| crystal | space group | system | method | remark | result |
|---|---|---|---|---|---|
| bare (0001) face of ruthenium | - | HfCl4 adsorbed on a full inhibitor layer of hexanethiol (bound by HexSH → C6H13S* + ½ H2; 5.7 per nm²), less one molecule per cell,, 1.57 nm² supercell | transition-state theory on r2SCAN+rVV10 | not checked against measurements; with estimated vibrations | Arrhenius desorption activation energy of the intact molecule at 250 °C 0.42 eV; log10(A_des / s⁻¹) for molecular desorption at 250 °C 16.5; log10 of the rate constant for non-dissociative desorption in s⁻¹ at 150 °C 11.5; log10 of the rate constant for non-dissociative desorption in s⁻¹ at 250 °C 12.5; log10 of the rate constant for non-dissociative desorption in s⁻¹ at 350 °C 13.1 |
| the gas-phase dissociative ionization e⁻ + AsH2(OMe) → AsH(OMe) + H⁺ + 2 e⁻ | - | - | B2GP-PLYP-D3(BJ)//ωB97X-D3(BJ) | not checked against measurements | thermodynamic threshold energy at 0 K 16.45 eV |
| HexSH adsorbed on β-Si3N4(0001) with 6.0 F and 6.0 NH per nm² | - | coverage 0.67 per nm², intact | r2SCAN+rVV10 | not checked against measurements | adsorbate binding energy Eb (more negative = stronger binding) -0.67 eV |
| bixbyite Sc2O3 | - | substitutional As on the O site | HSE06 | - | minimum As–O interatomic distance in charge state +5 1.75 Å; displacement of As from the lattice site in charge state +5 1.64 Å; minimum As–O interatomic distance in charge state +4 1.76 Å; displacement of As from the lattice site in charge state +4 1.75 Å; minimum As–O interatomic distance in charge state +3 1.83 Å; displacement of As from the lattice site in charge state +3 1.74 Å |
| gas-phase EI fragmentation pathway Pt(O2CH)2 + e⁻ → [Pt(O2CH)]⁺ + O2CH + 2e⁻ | - | - | PBE0-D3(BJ)//ωB97X-D3(BJ) | not checked against measurements | thermodynamic threshold energy at 0 K 13.11 eV |
| Al-doped rutile TiO2 with 2 Al replacing Ti and 1 O vacancy per 16 formula units | - | lowest arrangement found, (110) film at -1% biaxial strain, space group Fmm2, the ideal rutile cell's axes a ≤ b | PBEsol | not checked against measurements; the rutile cell can't hold a distortion that may lower it; functionals disagree on how polar it is; for one orientation of the dopants; undoped rutile TiO2 comes out much too soft; includes local shifts around the defects | mean Ti polar displacement along the a axis 0.016 Å; average polar displacement of Ti along b 0.016 Å; average polar displacement of Ti along c 0.000 Å |
| gaseous Ti(C5Me5)(OMe)⁺ | - | cation of: methoxo(pentamethylcyclopentadienyl)titanium | ωB97M-V//ωB97X-D3(BJ) | - | ground-state multiplicity 2 |
| InGaZnO4 (amorphous, low density, 5.24 g/cm³) | - | H atom (neighbours Zn at 1.54 Å (which has 3 O); nearest O at 2.44 and 2.61 Å) at an O vacancy holding one H (charge -1; as H on metal; the missing O was bonded to 2 In and 2 Zn; nearest metals In at 1.7 Å, Zn at 1.8 Å, In at 2.1 Å, Zn at 2.3 Å and Ga at 3.4 Å) | LAK on r2SCAN geometries | such values missed their lab check, which had only other elements; a learned potential made the glass; it may ionize in a larger cell; metals trap two of the electrons, and in HSE06 such forms are almost never as stable as charge +1 | NQCC C_Q for ²H 0.075 MHz; quadrupole asymmetry parameter η 0.04 |
| NH3 on Ni-terminated δ-Ni2Si(100), axes b < a < c | - | - | RPBE//rev-vdW-DF2 | the same calculation in rev-vdW-DF2 missed its lab check on binding energies | G_ads (harmonic), 10 Pa, 200 °C 0.29 eV; G_ads (harmonic), 10 Pa, 300 °C 0.51 eV; G_ads (harmonic), 10 Pa, 400 °C 0.72 eV |
| gaseous In(iPr)2 | - | name: diisopropylindium | ωB97M-V//ωB97X-D3(BJ) | - | In 5p contribution to the orbital from which the electron is removed in vertical ionisation 42 %; C 2p contribution to the orbital from which the electron is removed in vertical ionisation 24 %; In 5s contribution to the orbital from which the electron is removed in vertical ionisation 20 %; H 1s contribution to the orbital from which the electron is removed in vertical ionisation 5 %; vacated-MO fraction outside the free atoms' occupied AO shells (vertical ionization) 6 %; RMS radius of the orbital vacated by vertical ionization 2.2 Å |
| clean 2×1-reconstructed Si(001) surface | - | band of the symmetric B-H stretch of BH2 bonded to two Ge (one mode per cell) at the reacting site after the step BH3(g) → BH2* + H* (at the two atoms of one dimer (bare Ge and bare Ge)), cell area 2.4 nm² | PBEsol | not checked against measurements; the product may have lower forms; rough, from few k-points | per-cell infrared absorption intensity summed over x and y in the surface plane 0.2 km/mol |
| Ir(C2H4)2 adsorbate on Ir(111) | - | - | RPBE//rev-vdW-DF2 | the same calculation in rev-vdW-DF2 missed its lab check | reaction energy of formation from solid iridium, gaseous CH4 and gaseous H2 4.62 eV |
| loss of neutral OAc on electron ionization of gas-phase Ga(OAc) to leave Ga⁺ and 2 free electrons | - | - | PBE0-D3(BJ)//ωB97X-D3(BJ) | not checked against measurements | thermodynamic threshold energy at 0 K 10.55 eV |
| clean AlN(11-20) | - | reaction InCH3(g) → InCH3* (adsorption of a growth species), 1.07 nm² cell | HSE06-D3(BJ)//r2SCAN+rVV10 | not checked against measurements | adsorption energy (negative if bound) -2.50 eV |
| splitting of MoO(OH)Cl2* into MoOCl2* and OH* on the Mo5Si3(110) surface with silicon as the outermost layer | - | - | optB88-vdW//rev-vdW-DF2 | the same calculation in rev-vdW-DF2 missed its lab check; a bond is so stretched that an adsorbate may be little more than its pieces; the barrier may be far too high, as the path may not begin at the reactant's lowest pose; no saddle, as the path falls straight to the products | forward barrier on the proposed reaction coordinate, measured from the adsorbed reactant 0.49 eV |
| K + Zn system (two neutral atoms in free space) | - | for the lowest-energy unrestricted determinant found | scalar-relativistic r2SCAN | - | ⟨S^2⟩ at 1.1 Å separation 0.76; ⟨S^2⟩ at 1.2 Å separation 0.76; ⟨S^2⟩ at 1.3 Å separation 0.76; ⟨S^2⟩ at 1.4 Å separation 0.76; ⟨S^2⟩ at 1.5 Å separation 0.76; ⟨S^2⟩ at 1.6 Å separation 0.76 |
| MFM capacitor at 0 V (ferroelectric: tetragonal P4mm PbTiO3 (001), both electrodes: Pt (001)) | - | 17 cation planes thick, ending in TiO2, fcc Pt strained to fit the film, abrupt single-domain model, with Sn in place of all the outermost cations at its top interface, polarized toward the top interface, at the interface that the polarization points away from | r2SCAN+rVV10 | not checked against measurements | distance along the interface normal from the film's last cations to the 1st electrode layer 2.39 Å; buckling of the first electrode layer 0.00 Å; Bader charge summed over the near half of the electrode, per interface area 1.92 e/nm²; ⟨q_Bader⟩ of the film's outermost O atoms -1.08 e; furthest extent of the film's oxygen beyond its last cation layer towards the electrode 0.34 Å |
| atomic oxygen adsorbed on rhodium (111) with oxygen preadsorbed at 7.6 atoms/nm² | - | surface cell area 1.57 nm² | RPBE//rev-vdW-DF2 | the same calculation in rev-vdW-DF2 missed its lab check on clean surfaces; the search may have missed a lower arrangement of the layer | formation energy (reference species: H2O(g), H2(g)) 1.53 eV |
| cubic OsAl intermetallic | Pm-3m | interstitial Cl atom | PBEsol | not checked against measurements; may not be converged with the cell's size | defect formation energy relative to the lowest-energy Cl site at the Os-rich limit where a native defect becomes spontaneous 2.40 eV; defect formation energy relative to the lowest-energy Cl site at the Al-rich limit where a native defect becomes spontaneous 3.15 eV; formation energy relative to the most stable Cl site, at the midpoint of the chemical potential range 2.61 eV |
| aqueous oxidation of the Si-Si bond of Si(GeH3)2(OH)-SiH3 (a cluster model of SiGe) by peracetic acid | - | with 3 extra water molecules treated explicitly, 1 mol L⁻¹ etchant, oxidation via a multistep mechanism | PBE0-D3(BJ)/SMD//B3LYP-D4 | this method missed its lab check; the change with temperature is unreliable | base-10 logarithm of the per-bond Eyring rate in s⁻¹ at 80 °C and an etchant concentration of 1 mol L⁻¹ -0.5 |
| monoclinic ZrO2 | P21/c | Cu on Zr's site, charge -2, spin 1/2, about C1 symmetry, nucleus: Zr with 7 O at 1.99 to 2.29 Å, 3.75 Å from the atom with the most spin | DD-PBE0 on HSE06 geometries | - | Voronoi spin population of the atom 0.006 electrons |
| clean Si(001) 2×1 | - | reaction Ge2H6(g) → Ge2H5* + H* (dissociative adsorption) at neighbouring atoms of two dimers in one row (bare Ge and bare Ge), 2.36 nm² surface cell | transition-state theory on rev-vdW-DF2//r2SCAN+rVV10 | r2SCAN+rVV10 missed its lab check on barriers | log10 of the rate coefficient in s⁻¹ for crossing the barrier out of the adsorbed state at 800 °C 10.3; log10 of the rate coefficient in s⁻¹ for crossing the barrier out of the adsorbed state at 1000 °C 10.5 |
| interstitial Hf near the interface of monoclinic HfO2(001) on amorphous SiO2 | - | 1.1 Å into the amorphous SiO2 from interface 2, bonded to 5 O at charge +4, bonded to 6 O at charge -2 | HSE06 | one site in one model; a metastable level; includes a wider rearrangement of the stack; the defect moves or rebonds away from this site; not converged with the cell's size; this method missed its lab check; includes rebonding | mass-weighted displacement ΔQ between charge states +4 and +3 16.6 amu^½ Å |
| tetragonal (P42/nmc) ZrO2 with Y on 12.5% of the cation sites and compensating vacancies on 3.12% of the O sites, with the dopants filling adjacent cation planes in turn, normal to the polar phase's b axis | - | stress-free, Zr28Y4O62 cell | HSE06 | the tetragonal cell is distorted, and is tetragonal only on average | direction-averaged optical permittivity 4.56 |
| hydroxylated monoclinic HfO2(-111), with 2.3 terminal OH and 2.3 bridging OH per nm² | - | C atom (bonded to 2 H and 2 C; C-C 1.52 to 1.53 Å) of intact adsorbed BuPO3H2, coverage 0.76 per nm² | HSE06 ΔSCF on r2SCAN+rVV10 geometries | its lab check passed, but had no case like this; at best metastable, as a reacted form is lower | C 1s core ionization energy (relative to the vacuum level of the surface with no adsorbate, calibrated using one experimental peak) 289.66 eV |
| cubic Au | Fm-3m | Zn_Au at the ISF on the (111) plane | r2SCAN (VASP) | not checked against measurements | segregation energy at the site closest to the fault plane (negative = bound) -0.014 eV |
| Al substituting for Hf paired with an O vacancy at the 180° domain wall on (110) in polar orthorhombic (Pca2₁) Hf0.5Zr0.5O2 | - | with the tetragonal pattern reversed and the polar layers in register, cations ordered in planes that alternate along c, charge +1, defect at (0, 0, 0) and (0.25, -0.25, -0.25) of the non-polar parent's cell, 3-fold O site, one defect per 74 Å² of wall, wall moving with oxygen crossing the cation plane | LDA on r2SCAN+rVV10 geometries | not checked against measurements; depends on the cell's width | total barrier to moving the same area of domain wall with no defect present 0.257 eV |
| InP (F-43m) with Be on 3.12% of the In sites (6.1×10²⁰ cm⁻³) | - | periodic array of neutral dopants, at the undoped r2SCAN+rVV10 lattice | r2SCAN | the same calculation in HSE06 missed its lab check | SOC-induced change in optical effective mass (undoped host, rigid bands, same hole concentration) 7 % |
| cubic SiC | F-43m | (110) antiphase boundary, one fault every 29 Å, translated parallel to the plane from the ideal position, stretched 2% along both in-plane axes | r2SCAN | not checked against measurements | calculated reference band gap, defect-free bulk 1.564 eV |
| α-cristobalite SiO2 cut along the (101) plane and hydroxylated to 4.9 Q³ Si–OH groups per nm² | - | etch step (*O)Si(OH)3 + H3PO4(g) → *OH + Si(OH)3(OPO(OH)2)(g) (H3PO4 breaking the last Si-O back bond; once the site has reacted with 2 H2O), 1.63 nm² surface cell | transition-state theory on RPBE//r2SCAN+rVV10 | r2SCAN+rVV10 missed its lab check on barriers | log10 of the rate of passage through the TS in s⁻¹ per free site from the gas-phase reactant at 1 Torr and 250 °C -17.6; log10 of the rate of passage through the TS in s⁻¹ per free site from the gas-phase reactant at 1 Torr and 600 °C -10.9; common logarithm of the rate coefficient in s⁻¹ for crossing the barrier from the adsorbed state at 25 °C -23.7; common logarithm of the rate coefficient in s⁻¹ for crossing the barrier from the adsorbed state at 250 °C -8.4; common logarithm of the rate coefficient in s⁻¹ for crossing the barrier from the adsorbed state at 600 °C -0.2 |
| hexagonal tantalum silicide TaSi2 | P6222 | substitutional Ag on the Si site | r2SCAN | not checked against measurements | solution energy of Ag relative to bulk Ag and bulk Si 2.02 eV |
| gaseous ClO3⁻ | - | singlet, anion of: chlorine trioxide | ωB97X-D3(BJ) | - | harmonic vibrational wavenumber (mode 1 of 6, in increasing order) 488 cm-1; harmonic vibrational wavenumber (mode 2 of 6, in increasing order) 488 cm-1; harmonic vibrational wavenumber (mode 3 of 6, in increasing order) 627 cm-1; harmonic vibrational wavenumber (mode 4 of 6, in increasing order) 1004 cm-1; harmonic vibrational wavenumber (mode 5 of 6, in increasing order) 1056 cm-1; harmonic vibrational wavenumber (mode 6 of 6, in increasing order) 1056 cm-1 |